DFT results

Compound; Space group; System; Functional; Mean distance to the nearest neighbour [Å]; Distance between the film's outermost nuclei [Å]; Shortest distance between two atoms [Å]
Mg3Bi; Pm-3m; (111) surface plane, thickness t = 15.8 Å; GGA-PBEsol; 3.185; 13.20; 3.154